Computed values

- cyclo-CH(CH$_2$CH$_3$)CH$_2$CH$_2$CH$_2$CH$_2$CH$_2$ adsorbed on Mo(321): r²SCAN+rVV10//rev-vdW-DF2 (remark: the same calculation in rev-vdW-DF2 missed its lab check on binding energies) ΔG$_{ads}$ (harmonic approximation, 200 °C, 10 Pa) 0.08 eV, ΔG$_{ads}$ (harmonic approximation, 300 °C, 10 Pa) 0.35 eV, ΔG$_{ads}$ (harmonic approximation, 400 °C, 10 Pa) 0.61 eV